Computed values

Si: silicon with 3 C and 2 N added, structure 8da4bb
functional: PBEsol
energy from the start: -0.94 eV